At the SevenNet-l3i5 (machine-learned potential) level, Y2InO (space group R-3m) shows an elastic stiffness c44 of 37.86 GPa, a Poisson's ratio νH in the Hill approximation of 0.382, a longitudinal wave velocity of the polycrystalline aggregate of 4.564 km/s, an aggregate shear-wave velocity VS of 1.995 km/s and an elastic Debye temperature θD of 247.2 K.
At the PET-OMAD-S (machine-learned potential) level, CaMg2NBi (space group P4/mmm, No. 123) shows an elastic stiffness c44 of 52.65 GPa, a Poisson's ratio νH in the Hill approximation of 0.194, a longitudinal wave velocity of the polycrystalline aggregate of 5.110 km/s, an aggregate shear-wave velocity VS of 3.148 km/s and an elastic Debye temperature θD of 388.1 K.
At the vdW-DF-cx level, NaKSe (space group P4/nmm, No. 129) shows an elastic stiffness c44 of 0.10 GPa.
At the PET-MAD-S 1.6 (machine-learned potential) level, Ru3LiSi2 (space group P4/mmm, No. 123) shows an elastic stiffness c44 of 86.25 GPa, a Poisson's ratio νH in the Hill approximation of 0.252, a longitudinal wave velocity of the polycrystalline aggregate of 5.881 km/s, an aggregate shear-wave velocity VS of 3.387 km/s and an elastic Debye temperature θD of 484.4 K.
At the PET-OMat-S (machine-learned potential) level, La2LuAlO6 (space group R-3, No. 148) shows an elastic stiffness c44 of 56.53 GPa, a Poisson's ratio νH in the Hill approximation of 0.317, a longitudinal wave velocity of the polycrystalline aggregate of 5.702 km/s, an aggregate shear-wave velocity VS of 2.954 km/s and an elastic Debye temperature θD of 419.7 K.
According to HSE06 hybrid DFT, BaSrAuAs (space group F-43m, No. 216) has an elastic stiffness c44 of 17.15 GPa, a Poisson's ratio νH in the Hill approximation of 0.258, a longitudinal wave velocity of the polycrystalline aggregate of 3.212 km/s, an aggregate shear-wave velocity VS of 1.835 km/s and an elastic Debye temperature θD of 195.5 K.
According to PET-OMAD-S (machine-learned potential), Sc3AgAl3Ge2 (space group P-62m, No. 189) has an elastic stiffness c44 of 58.12 GPa, a Poisson's ratio νH in the Hill approximation of 0.299, a longitudinal wave velocity of the polycrystalline aggregate of 5.524 km/s, an aggregate shear-wave velocity VS of 2.960 km/s and an elastic Debye temperature θD of 377.8 K.
At the SevenNet-l3i5 (machine-learned potential) level, RuNiCuAl2 (space group I4mm, No. 107) shows an elastic stiffness c44 of 67.20 GPa, a Poisson's ratio νH in the Hill approximation of 0.336, a longitudinal wave velocity of the polycrystalline aggregate of 5.963 km/s, an aggregate shear-wave velocity VS of 2.966 km/s and an elastic Debye temperature θD of 425.6 K.
At the r2SCAN meta-GGA level, NbW (space group Fd-3m, No. 227) shows an elastic stiffness c44 of 55.44 GPa, a Poisson's ratio νH in the Hill approximation of 0.364, a longitudinal wave velocity of the polycrystalline aggregate of 5.007 km/s, an aggregate shear-wave velocity VS of 2.312 km/s and an elastic Debye temperature θD of 302.9 K.
At the GGA-PBEsol level, TiPdCuGa (space group F-43m) shows an elastic stiffness c44 of 86.91 GPa and a Poisson's ratio νH in the Hill approximation of 0.413.
At the PET-OMAD-S (machine-learned potential) level, Sc3YAl2N6 (space group P-3m1, No. 164) shows an elastic stiffness c44 of 125.9 GPa, a Poisson's ratio νH in the Hill approximation of 0.241, a longitudinal wave velocity of the polycrystalline aggregate of 8.929 km/s, an aggregate shear-wave velocity VS of 5.216 km/s and an elastic Debye temperature θD of 781.6 K.
According to Stillinger-Weber (force field), CdHg2Zn2Se5 (space group R3m) has an elastic stiffness c44 of 20.10 GPa, a Poisson's ratio νH in the Hill approximation of 0.314, a longitudinal wave velocity of the polycrystalline aggregate of 3.685 km/s, an aggregate shear-wave velocity VS of 1.917 km/s and an elastic Debye temperature θD of 216.4 K.
At the PET-MAD-S 1.6 (machine-learned potential) level, Ti2VAu (space group P4_2/mmc, No. 131) shows an elastic stiffness c44 of 69.97 GPa, a Poisson's ratio νH in the Hill approximation of 0.284, a longitudinal wave velocity of the polycrystalline aggregate of 5.187 km/s, an aggregate shear-wave velocity VS of 2.847 km/s and an elastic Debye temperature θD of 377.0 K.
According to PET-OMat-S+D3(BJ) (machine-learned potential), Na3Ag3As2 (space group R-3m) has an elastic stiffness c44 of 10.43 GPa, a highest phonon frequency at q = 0 for the cell used in the calculation of 263.6 cm^-1, a Poisson's ratio νH in the Hill approximation of 0.339, a longitudinal wave velocity of the polycrystalline aggregate of 3.284 km/s, an aggregate shear-wave velocity VS of 1.620 km/s and an elastic Debye temperature θD of 192.5 K.
At the Stillinger-Weber (force field) level, Hg2Zn4Se3Te3 (space group P3m1, No. 156) shows an elastic stiffness c44 of 18.76 GPa, a Poisson's ratio νH in the Hill approximation of 0.337, a longitudinal wave velocity of the polycrystalline aggregate of 3.641 km/s, an aggregate shear-wave velocity VS of 1.803 km/s and an elastic Debye temperature θD of 200.7 K.
According to SevenNet-l3i5 (machine-learned potential), V3Nb (space group P4/mmm, No. 123) has an elastic stiffness c44 of 33.12 GPa, a Poisson's ratio νH in the Hill approximation of 0.395, a longitudinal wave velocity of the polycrystalline aggregate of 5.828 km/s, an aggregate shear-wave velocity VS of 2.431 km/s and an elastic Debye temperature θD of 333.5 K. As measured, Nb0.25V0.75 (alloy, Im-3m) has a Debye temperature of 319 K (calorimetric).
According to Stillinger-Weber (force field), Cd3Zn5S6Se2 (space group P3m1, No. 156) has an elastic stiffness c44 of 30.92 GPa, a Poisson's ratio νH in the Hill approximation of 0.303, a longitudinal wave velocity of the polycrystalline aggregate of 5.144 km/s, an aggregate shear-wave velocity VS of 2.733 km/s and an elastic Debye temperature θD of 323.3 K.
At the PET-OMat-S (machine-learned potential) level, EuZn2GaSi (space group I4mm, No. 107) shows an elastic stiffness c44 of 51.91 GPa, a Poisson's ratio νH in the Hill approximation of 0.212, a longitudinal wave velocity of the polycrystalline aggregate of 4.338 km/s, an aggregate shear-wave velocity VS of 2.621 km/s and an elastic Debye temperature θD of 323.0 K.
At the r2SCAN meta-GGA level, thorite (thorium silicate) shows an elastic stiffness c44 of 64.41 GPa, a Poisson's ratio νH in the Hill approximation of 0.347, a longitudinal wave velocity of the polycrystalline aggregate of 6.253 km/s, an aggregate shear-wave velocity VS of 3.028 km/s and an elastic Debye temperature θD of 425.6 K.
According to PET-OMAD-S (machine-learned potential), CdZnPb2Bi4 (space group I-4, No. 82) has an elastic stiffness c44 of 14.17 GPa, a Poisson's ratio νH in the Hill approximation of 0.382, a longitudinal wave velocity of the polycrystalline aggregate of 2.408 km/s, an aggregate shear-wave velocity VS of 1.053 km/s and an elastic Debye temperature θD of 106.1 K.
According to PET-OMAD-S (machine-learned potential), MgGa2SiN4 (space group I-42m, No. 121) has an elastic stiffness c44 of 142.2 GPa, a Poisson's ratio νH in the Hill approximation of 0.280, a longitudinal wave velocity of the polycrystalline aggregate of 8.030 km/s, an aggregate shear-wave velocity VS of 4.437 km/s and an elastic Debye temperature θD of 661.8 K.
According to SG4, ZrNiGe half-Heusler has an elastic stiffness c44 of 85.73 GPa, a Poisson's ratio νH in the Hill approximation of 0.261, a longitudinal wave velocity of the polycrystalline aggregate of 5.985 km/s, an aggregate shear-wave velocity VS of 3.404 km/s and an elastic Debye temperature θD of 443.1 K.
According to SevenNet-0 (machine-learned potential), Ga5P4Bi (space group R3m) has an elastic stiffness c44 of 9.22 GPa, a Poisson's ratio νH in the Hill approximation of 0.375, a longitudinal wave velocity of the polycrystalline aggregate of 3.960 km/s, an aggregate shear-wave velocity VS of 1.771 km/s and an elastic Debye temperature θD of 210.0 K.
According to MACE-MPA-0 (machine-learned potential), MgRuAs (space group P4/nmm, No. 129) has an elastic stiffness c44 of 29.91 GPa, a Poisson's ratio νH in the Hill approximation of 0.304, a longitudinal wave velocity of the polycrystalline aggregate of 5.024 km/s, an aggregate shear-wave velocity VS of 2.666 km/s and an elastic Debye temperature θD of 343.4 K.
At the PET-MAD-S 1.6 (machine-learned potential) level, CaTiPt2Sn (space group I-4m2, No. 119) shows an elastic stiffness c44 of 29.41 GPa, a Poisson's ratio νH in the Hill approximation of 0.370, a longitudinal wave velocity of the polycrystalline aggregate of 4.040 km/s, an aggregate shear-wave velocity VS of 1.835 km/s and an elastic Debye temperature θD of 223.8 K.
According to MACE-MPA-0 (machine-learned potential), Hf2SiC (space group P63/mmc) has an elastic stiffness c44 of 130.3 GPa, a Poisson's ratio νH in the Hill approximation of 0.247, a longitudinal wave velocity of the polycrystalline aggregate of 5.322 km/s, an aggregate shear-wave velocity VS of 3.085 km/s and an elastic Debye temperature θD of 407.9 K.
According to PET-MAD-S 1.6+D3(BJ) (machine-learned potential), YFI2 (space group P6_3/mmc, No. 194) has an elastic stiffness c44 of 8.16 GPa and a Poisson's ratio νH in the Hill approximation of 0.260.
At the PET-OMat-S (machine-learned potential) level, BeLi2SiTe4 (space group I-4) shows an elastic stiffness c44 of 22.64 GPa, a Poisson's ratio νH in the Hill approximation of 0.289, a longitudinal wave velocity of the polycrystalline aggregate of 3.473 km/s, an aggregate shear-wave velocity VS of 1.892 km/s and an elastic Debye temperature θD of 207.2 K.
At the SevenNet-0 (machine-learned potential) level, Hf2Zr3N4 (space group P-3m1) (remark: doubtful: the cell is unstable against strain in DFT) shows an elastic stiffness c44 of 51.47 GPa, a Poisson's ratio νH in the Hill approximation of 0.350, a longitudinal wave velocity of the polycrystalline aggregate of 5.286 km/s, an aggregate shear-wave velocity VS of 2.537 km/s and an elastic Debye temperature θD of 356.6 K.
According to GGA-PBEsol, Ba2IrNiO6 (space group Fm-3m) has an elastic stiffness c44 of 85.85 GPa, a max. atomic spin moment ms of 1.675 μB, a Poisson's ratio νH in the Hill approximation of 0.296, a longitudinal wave velocity of the polycrystalline aggregate of 5.457 km/s, an aggregate shear-wave velocity VS of 2.936 km/s and an elastic Debye temperature θD of 419.3 K.
At the PET-OMAD-S (machine-learned potential) level, MoSn2 (space group I4/mcm, No. 140) shows an elastic stiffness c44 of 58.15 GPa, a Poisson's ratio νH in the Hill approximation of 0.267, a longitudinal wave velocity of the polycrystalline aggregate of 4.890 km/s, an aggregate shear-wave velocity VS of 2.759 km/s and an elastic Debye temperature θD of 335.1 K.
At the r2SCAN meta-GGA level, NiCo2In3 (space group P4/mmm) (remark: doubtful) shows an elastic stiffness c44 of 76.93 GPa, a Poisson's ratio νH in the Hill approximation of 0.303, a longitudinal wave velocity of the polycrystalline aggregate of 4.675 km/s, an aggregate shear-wave velocity VS of 2.487 km/s and an elastic Debye temperature θD of 334.8 K.